1. GaAu$_2$TiLa (I$\bar{4}$m2): r2SCAN mass density 10.13 g/cc, avg. NN distance r$_{NN}$ 2.786 Å, lattice parameter along the a axis 4.187 Å, c-axis length 12.17 Å, ⟨d⟩ from the Au site to its 5 NNs 2.689 Å
2. ZnCd$_3$Se$_4$ (R3m), under an applied pressure of 1 GPa: PBEsol average volume per atom 26.2 Å3/atom